| Crystal | Symmetry | Functional | Result |
|---|---|---|---|
| LaRhZn3 | P21/m | r2SCAN meta-GGA | interband ε2 (0.5 eV) 59; interband ε2 (0.75 eV) 42; interband ε2 (1 eV) 38; interband ε2 (1.25 eV) 29; interband ε2 (1.5 eV) 26; interband ε2 (2 eV) 21 |
| Sr2CdSnCl8 | P2/m | r2SCAN+rVV10 | field gradient Vzz (Sr) 1.82 ×10²¹ V/m²; field gradient's asymmetry (Sr) 0.47; quadrupole coupling size (Sr) 13.4 MHz; highest NQR line (Sr) 2.20 MHz; field gradient Vzz (Cd) 2.66 ×10²¹ V/m²; field gradient's asymmetry (Cd) 0.26 |
| Y6RuBi2 | P-62m | r2SCAN+rVV10 | electrons per atom (filled shells, Y 4d) 2.0; band centre from the Fermi level (filled shells, Y 4d) -1.70 eV; electrons per atom (filled shells, Ru 4d) 7.5; band centre from the Fermi level (filled shells, Ru 4d) -1.95 eV; electrons per atom (filled shells, Bi 6s) 1.6; band centre from the Fermi level (filled shells, Bi 6s) -11.35 eV |
| Sr2Au2Sn | Immm | r2SCAN meta-GGA | resistivity times mean free path along worst axis 73.6 ×10⁻¹⁶ Ω m² |
| Pd15InSn4 | P4/mmm | r2SCAN meta-GGA | volume 16.0 Å³/atom |
| KRhVS3 | P21/m | r2SCAN meta-GGA | volume 20.5 Å³/atom |
| Fe6NiRh | Cmmm | r2SCAN meta-GGA | plasma frequency 5.49 eV; rms Fermi velocity 5.89 ×10⁵ m/s; resistivity times mean free path 13.1 ×10⁻¹⁶ Ω m²; lowest plasma frequency 5.34 eV; highest plasma frequency 5.68 eV; resistivity times mean free path along best axis 11.3 ×10⁻¹⁶ Ω m² |
| TiPt5Zn2 | I4/mmm | r2SCAN meta-GGA | elastic constant (C11) 316 GPa; elastic constant (C12) 172 GPa; elastic constant (C13) 188 GPa; elastic constant (C33) 276 GPa; elastic constant (C44) 105 GPa; elastic constant (C66) 130 GPa |